DFT results

formula & case & method & remark & H z-coordinate relative to the top atoms of the clean slab (positive towards vacuum) [Å] & displacement Δr of H from its nominal lattice site [Å] & H–Ir nearest-neighbour distance [Å] & net Bader charge of H [e] & max. host atom displacement [Å] \\
\hline
single H dopant replacing a host atom 1.8 Å under the Ir(100) surface & H relaxed to one side of the vacancy, including the energy of vacancy formation & rev-vdW-DF2 & the real surface reconstructs, unlike this one; metastable, as the impurity lies lower away from the site & -2.66 & 1.25 & 1.81 & -0.03 & 0.14 \\